Computed values

Sr₇Cu₈GeO₁₆ (I4mm, no. 107) / r2SCAN+U / largest atomic moment: 0.56 μB / magnetisation: 0.00 T / lead of parallel spins over the best other order: -134.2 meV per magnetic atom